First-principles data

- Si (P63/mmc), interstitial Li at the I3 (T2) stacking fault on (0001), charge +1: r²SCAN (VASP) Bader partial charge of lithium at the most energetically favourable position within or adjacent to the fault 0.9 e, minimum Li–Si separation for the most stable site at or adjacent to the fault 2.561 Å, Bader charge of Li far from the fault 0.9 e, smallest lithium–silicon separation well away from the fault 2.555 Å
- trivanadium silicide (V3Si) (Pm-3n), random vacancies on the V sublattice, 8% of V sites or 6.2 defects per 100 total sites, initial magnetic moments parallel: LDA on PBEsol geometries g(E_F), electronic density of states per atom at the Fermi level 1.1 states/(eV atom)
- interstitial H in amorphous InGaZnO4, mean over samples: DD-PBE0 + transition-state theory with r²SCAN prefactors (remark: a learned potential made the glass; the activation energy is too high, to judge by measurements) base-10 logarithm of the defect diffusivity in cm²/s at 100 °C, Fermi energy at the conduction band edge, with trapping at charge -1 -19.1, base-10 logarithm of the defect diffusivity in cm²/s at 200 °C, Fermi energy at the conduction band edge, with trapping at charge -1 -15.4
- α-cristobalite SiO2(101) with 4.9 single silanols per nm², reaction O-WF5* + HCOOH → O-WF4(O2CH)* + HF (co-reactant's ligand exchange; following O-H* + WF6 → O-WF5* + HF; the grafted W is bonded to one O of the surface), 1.63 nm² cell: transition-state theory on r²SCAN+rVV10 (remark: this method missed its lab check on barriers; a higher saddle may lie on the way; the products lie above the transition state) log10 of the pseudo-first-order rate constant (s⁻¹) for reaction of a free site with the gas at 1 Torr and 100 °C -2.7, log10 of the pseudo-first-order rate constant (s⁻¹) for reaction of a free site with the gas at 1 Torr and 200 °C -2.1, log10 of the pseudo-first-order rate constant (s⁻¹) for reaction of a free site with the gas at 1 Torr and 300 °C -1.6, log10 of the pseudo-first-order rate constant (s⁻¹) for reaction of a free site with the gas at 1 Torr and 400 °C -1.2, common logarithm of the rate coefficient in s⁻¹ for reaction from the adsorbed state at T = 100 °C -1.9, common logarithm of the rate coefficient in s⁻¹ for reaction from the adsorbed state at T = 200 °C 1.0
- excess boron atom in a-Ti37Al27C36, in one cell, at the most stable site, with nearby atoms C 1.53, C 1.68, Ti 2.23, Ti 2.32, Ti 2.38, Ti 2.40, Ti 2.41, Ti 2.54, Ti 2.66 Å away: r²SCAN (remark: a most stable site has a host atom moved to another place, and a lower one may have been missed; a learned potential made the glass) partial charge on boron from Bader analysis 0.15 e, partial atomic volume Ω_B (rough estimate) 4.0 Å3, maximum host-atom displacement d_max (found for carbon) 2.07 Å
- Si dangling-bond center (•Si≡N3) with its Si replaced by As near the interface between SiO2 and the underlying Si3N4, distance from interface 1 into the amorphous Si3N4: 6.8 Å: HISS (remark: one site in one model; the same calculation in HSE06 missed its lab check) 0/-2 trap level above the valence band edge of amorphous Si3N4 3.72 eV
- transition state of the gas-phase protolysis Mo(N(CH3)2)4 + (CH3)2NNH2 → Mo(CH3N(CH3)NH)(N(CH3)2)3 + HN(CH3)2, along the singlet reaction coordinate: ωB97X-D3(BJ) breaking Mo–N bond length 2.18 Å, Mo-N Mayer bond order (breaking bond) 0.56, breaking H–N bond length 1.36 Å, H-N Mayer bond order (breaking bond) 0.41, incipient Mo–N bond distance 2.30 Å, Mayer bond order of the developing molybdenum–nitrogen bond 0.48
- diffusion of F toward the bulk at the Al-terminated θ-CuAl2(001) surface, 5.5 fluorine adatoms per square nanometer (4 per cell), all left on the surface but the most weakly bound, which moves from its best buried site no deeper than 2.15 Å to its best site 2.15 to 5 Å deep: r²SCAN+rVV10 on rescaled rev-vdW-DF2 geometries (remark: not checked against measurements; not the effective barrier, as the route passes a lower minimum that would trap the atom) saddle-point energy relative to the initial site, ZPE not included 1.78 eV
- amorphous In-Ga oxide (In:Ga = 1:2), Ga atom (bonded to 4 O; to 5 O without the defect; 2.37 Å from the defect) at an O vacancy (charge 0; the missing O was bonded to 1 In and 2 Ga; nearest metals In at 1.6 Å, Ga at 1.7 Å, Ga at 2.4 Å, Ga at 3.2 Å and Ga at 3.7 Å): HSE06 on r²SCAN geometries (remark: such values missed their lab check; a learned potential made the glass) ⁷¹Ga C_Q 31.5 MHz
- aluminium nitride (AlN), O-Si pair (O_N–Si_Al), charge +1, spin 1/2, about Cs symmetry, nucleus: Al with 1 O at 1.82 Å and 3 N at 1.86 to 1.89 Å, 3.35 Å from the atom with the most spin, mean of 2 alike: PBEsol on HSE06 geometries (remark: this charge is never the stable one; the isotropic part lacks core polarization) isotropic hyperfine parameter a for ²⁷Al -2.25 MHz, ²⁷Al dipolar hyperfine coupling b (A_∥ = a_iso + 2b) 0.97 MHz
- decomposition of adsorbed Ru(PF3)5 to adsorbed Ru(PF3)4 and adsorbed PF3 on Ru(0001) with 7.5 preadsorbed H atoms per nm², lateral cell area: 1.59 nm²: r²SCAN+rVV10//rev-vdW-DF2 (remark: the same calculation in rev-vdW-DF2 missed its lab check on clean surfaces' barriers; the barrier may be too high, as the path starts above the reactants' lowest state; no saddle was found on the path) ΔE_max of the proposed path vs. adsorbed reactant 0.92 eV, peak energy of the proposed reaction pathway with respect to the gaseous reactant 0.10 eV
- gas-phase dissociative ionization e⁻ + Si(NMe2)3 → Si(NMe2)2 + NMe2⁺ (rearranged) + 2 e⁻: ωB97M-V//ωB97X-D3(BJ) (remark: not checked against measurements) minimum energy thermochemically required for the reaction at 0 K 7.64 eV
- amorphous In-Ga-Zn oxide (In:Ga:Zn = 1:3:2), Ga atom (bonded to 4 O; 3.00 Å from the defect) at interstitial H (charge -1; as a hydroxyl; nearest metals Ga at 2.4 Å, Zn at 2.4 Å, In at 2.7 Å, Ga at 3.0 Å and Ga at 3.0 Å): LAK on r²SCAN geometries (remark: such values missed their lab check; a learned potential made the glass; metals trap two of the electrons, and in HSE06 such forms are almost never as stable as charge +1) ⁷¹Ga C_Q -17.1 MHz
- clean Si(001)-2×1, strained by +3.0% in its plane, neutral N atom on Si's site, 2.51 nm² cell: r²SCAN+rVV10 (remark: this method missed its lab check; a bare dimer is flat rather than buckled in some state; a structure isn't fully relaxed; includes a rearrangement of the surface; on this stretched face a flat dimer may be lower) surface-layer segregation energy, referenced to the ninth layer, negative if favourable -2.46 eV, ΔE_seg (L9 → L4, trough site between dimer rows), <0 favourable 0.11 eV, segregation energy from layer 9 to layer 4 (beneath a dimer row), negative if favorable -1.86 eV
- bixbyite-type In2O3(111), hydroxylated, with a bridging OH density of 3.4 nm⁻², reaction O-H* + SiCl4 → O-SiCl3* + HCl (first ligand exchange), lateral cell size 1.78 nm²: HSE06-D3(BJ)//r²SCAN+rVV10 (remark: not checked against measurements) final-state energy with the by-product desorbed, referenced to the isolated reactants -1.20 eV, reaction energy ΔE from non-interacting reactants to adsorbed products, desorption not included -1.58 eV, energy of desorption of the volatile reaction product 0.38 eV
- rutile titanium(IV) oxide, Os dopant on a Ti site (Os_Ti), charge 0, spin 1, about D2h symmetry, nucleus: O with 2 Ti at 1.90 to 1.97 Å and 1 Os at 2.01 Å, 2.01 Å from the atom with the most spin, mean of 4 alike: r²SCAN on HSE06 geometries electric quadrupole interaction constant eQV_zz/h of O-17 -3.73 MHz, Voronoi atomic spin population ρ 0.058 electrons
- Al2O3(1-102) (α phase, clean surface), reacted acetylacetone (enol) (split into C5H7O2 (on Al) and H (on O)), areal coverage of 0.82 per square nanometer: r²SCAN on r²SCAN+rVV10 geometries (remark: other products may be lower) vacuum level (VL) shift due to the adsorbate, referenced to the adsorbate-free surface -0.69 eV
- amorphous In-Ga-Zn-O (In:Ga:Zn = 2:1:3), O atom (bonded to 4 Zn at 1.94 to 2.17 Å), non-defective cell, melt-quench realization 7: r²SCAN with semicore states (remark: such values missed their lab check; a learned potential made the glass) ¹⁷O quadrupolar coupling constant C_Q 3.44 MHz
- gas-phase TS for protolytic formation of SiI(OCH3)3 from Si(OCH3)4 and HI with release of CH3OH, along the singlet reaction coordinate: ωB97X-D3(BJ) breaking Si–O bond length 1.88 Å, Si-O Mayer bond order (breaking bond) 0.70, breaking H–I bond length 2.30 Å, H-I Mayer bond order (breaking bond) 0.16, incipient Si–I bond distance 2.80 Å, Mayer bond order of the developing silicon–iodine bond 0.62
- Si0.5Ge0.5(100)-(2×1), with one H on each dimer atom, after adsorbing 3.3 HF per nm², 1.23 nm² cell: r²SCAN+rVV10 (remark: a rebuilt layer, which a real surface needn't reach; from a provisional projection; one random arrangement of the alloy) mean ICOHP per H-Si bond, added H with 1 Si neighbors -6.09 eV, ⟨ICOBI⟩(H–Si), added H, CN_Si = 1 0.91
- ferroelectric orthorhombic hafnium dioxide, Si-vacancy pair (Si_Hf–V_Hf), charge -4, C1 symmetry, atom: the defect's Si, with 4 O and 1 Hf as neighbours: r²SCAN on-site force constant along the stiffest axis (all other atoms fixed) 59.9 eV/Å², on-site force constant along the intermediate principal axis (all other atoms fixed) 37.3 eV/Å², on-site force constant along the softest direction (all other atoms fixed) 24.8 eV/Å²
- Cr at the Rh(111)/α-Al2O3(0001) coincidence interface with Al-terminated α-Al2O3, solute coverage 1 atom per 0.75 nm², 3:1 coincidence cell, 30° rotation, Al2O3 strained -2.2% and -2.2%: r²SCAN (remark: not checked against measurements; an idealized interface, with no sites tried inside the Al2O3; the cell's two interfaces act on each other across the thin layer; the host has moments that may be an artifact) ΔE_seg^s, bulk Rh substitutional site → Rh fracture surface (negative if segregation is favored) -0.31 eV
- bare Co(0001) substrate, ordered monolayer of the phosphonic acid C10H6F17O3P (R-PO(OH)2 → RPO3* + H2, R = 1H,1H,2H,2H-perfluorodecyl), 3.81 molecules/nm², 2 per cell: optB88-vdW on rev-vdW-DF2 geometries (remark: this kind of calculation missed its lab check; such changes were mostly too negative; noisy by about 0.05 eV) ΔWF upon coating 0.81 eV
- germanium (Ge), substitutional O dopant (O_Ge), defect charge -1, 1 unpaired spin, O shifted off its lattice site, akin to an interstitial-vacancy complex: PBEsol (partly with r²SCAN force constants) + T-matrix (remark: not checked against measurements; leaves out scattering by the defect's spin or reorientation; from a small supercell, whose images affect the defect strongly; the host's gap nearly or wholly closes in this functional; rough, as an atom is too loosely held to be harmonic; the force constants are rough; sensitive to a small gap between the defect's levels) lowest phonon scattering resonance frequency (sharp or broad) from phase-shift analysis 1.3 THz
- reaction Al(acac)Cl* → Al(acac)* + Cl* on Al/Cu-terminated η2-CuAl(001) (axes b < c < a), acac: acetylacetonate: harmonic transition-state theory on RPBE//rev-vdW-DF2 log10 k_fwd (s⁻¹) at 200 °C 3.4, log10 k_fwd (s⁻¹) at 300 °C 4.9, log10 k_fwd (s⁻¹) at 400 °C 6.1, log10(k_rev/s⁻¹) at 300 °C, per site at unit coverages 10.1
- monolayer MoS2 with 2.9 Cl per nm² added, recoil ejection of Cl from the surface, PKA: Cl with 2 Cl–Mo bonds to the surface, depth from topmost atom: 4.29 Å, direction: outward normal, cell: 1.40 nm², temperature: 0 K: r²SCAN+rVV10 on r²SCAN geometries (remark: not checked against measurements) frozen-geometry removal energy E_rem of neutral Cl 3.73 eV
- indium monoarsenide (InAs) (F-43m), under uniaxial strain perpendicular to (100), in-plane lattice parameters fixed: r²SCAN (remark: not checked against measurements) theoretical strength σ_th without Poisson contraction (uniaxial strain, first Cauchy stress peak) 15.4 GPa, nominal tensile strain at the stress maximum 36 %, ideal strength normalized by the longitudinal modulus 0.187
- metathesis reaction TaH2(CH3)Cl2 + SiH4 → TaH3Cl2 + SiH3CH3 in the gas phase: CCSD(T)//ωB97X-D3(BJ) (remark: not checked against measurements) heat of reaction ΔH at 298 K -3.5 kJ mol⁻¹
- a-SnO2, reaction Sn-O + H2 → Sn-H + H-O of one molecule with one Sn-O bond, local geometry of one site picked for low-energy transition and final states: 1.93 Å bond from the attacked Sn (5 O ligands) to the leaving O (bound to 2 Sn, 128° apart): transition-state theory on r²SCAN+rVV10 (remark: not checked against measurements; a learned potential made the glass; reducing the cations instead may be far more favourable; the attacked bond doesn't fully break; no tunnelling or back reaction) log10 of the frequency factor in s⁻¹ at 25 °C, zero-point term included 14.2, log10 of the frequency factor in s⁻¹ at 400 °C, zero-point term included 13.4, log10 of the frequency factor in s⁻¹ at 900 °C, zero-point term included 13.2
- bulk CdF2 (Fm-3m), etch reaction CdF2(s) + H(Me2amd)(g) → CdF(Me2amd)(g) + HF(g) (Me2amd = N,N'-dimethylacetamidinate): r²SCAN+rVV10 overall reaction energy, normalized per atom removed 3.16 eV
- reaction Ir(MeCp)(cod)* → Ir(MeCp)* + cod* on Ir(211) precovered with 7.7 CO per nm², 1.82 nm² cell, cod: 1,5-cyclooctadiene: harmonic transition-state theory on RPBE//rev-vdW-DF2 (remark: a lower path may have been missed; DFT didn't follow the whole path; may be too fast, as any rise to the separated fragments isn't counted; the reactant is unbound in this method, so this means little) log10 k_fwd (s⁻¹) at 200 °C -24.6, log10 k_fwd (s⁻¹) at 300 °C -18.2, log10 k_fwd (s⁻¹) at 400 °C -13.6
- amorphous In-Ga-Zn-O (In:Ga:Zn = 4:1:1), In atom (bonded to 5 O; 3.15 Å from the defect) at an O vacancy holding one H (charge -1; as H on metal; the missing O was bonded to 4 In; nearest metals In at 1.8 Å, In at 2.1 Å, In at 2.5 Å, In at 2.5 Å and Ga at 3.4 Å): r²SCAN (remark: such values missed their lab check, which had only other elements; a learned potential made the glass; it may ionize in a larger cell; metals trap two of the electrons, and in HSE06 such forms are almost never as stable as charge +1) ¹¹⁵In nuclear quadrupole coupling constant (C_Q) 268 MHz, quadrupolar asymmetry parameter η_Q 0.28